When Ga₂Be₁₁Pd₁₃ (space group P4/mmm) is calculated with r²SCAN, the shear modulus is 48 GPa and the Young's modulus E is 133 GPa.

We ran r2SCAN+U on Co2VF6 (space group P42/mnm) and found that its shear modulus is 34 GPa and its Young's modulus E is 92 GPa.

When Ti₇C₅As₄ (space group R-3m) is calculated with r²SCAN, the shear modulus is 92 GPa and the Young's modulus E is 235 GPa.

When Mg4Ti7N12 (space group C2) is calculated with r²SCAN, the shear modulus is 146 GPa and the Young's modulus E is 351 GPa.

When ordered Mg₁.₅Hg₀.₅Pt₃Ga (space group I4/mmm) is calculated with r²SCAN, the shear modulus is 59 GPa and the Young's modulus E is 159 GPa.

When Sc₂Ba₉Si₆O₂₄ (space group R-3) is calculated with r²SCAN, the shear modulus is 52 GPa and the Young's modulus E is 132 GPa.

We ran r²SCAN on Ho₄Si₂As₃ (space group P-3m1) and found that its shear modulus is 52 GPa and its Young's modulus E is 129 GPa.

We ran GGA-PBEsol on Mg₈TeO₃₂S₇ (space group Cmm2) and found that its shear modulus is 46 GPa and its Young's modulus E is 111 GPa.

When BiLi₇S₂ (space group I4₁md) is calculated with r2SCAN+rVV10, the shear modulus is 30 GPa and the Young's modulus E is 70 GPa.

When AlTaLi₂ (space group F-43m) is calculated with r²SCAN, the shear modulus is 36 GPa and the Young's modulus E is 92 GPa.

We ran r²SCAN on Ga₂Ir₅La₂ (space group R-3m) and found that its shear modulus is 80 GPa and its Young's modulus E is 210 GPa.

When AlHf₄C₃ (space group P6₃/mmc) is calculated with r²SCAN, the shear modulus is 144 GPa and the Young's modulus E is 340 GPa.

We ran r2SCAN+U on WLaO₄I (space group Pc) and found that its shear modulus is 32 GPa and its Young's modulus E is 83 GPa.

When CaBaSiO₄ (space group P3) is calculated with r²SCAN, the shear modulus is 42 GPa and the Young's modulus E is 110 GPa.

We ran GGA-PBEsol on Zr₄BN (space group Imma) and found that its shear modulus is 66 GPa and its Young's modulus E is 169 GPa.

When Ti₂SiN (space group P6₃/mmc) is calculated with r²SCAN, the shear modulus is 123 GPa and the Young's modulus E is 305 GPa.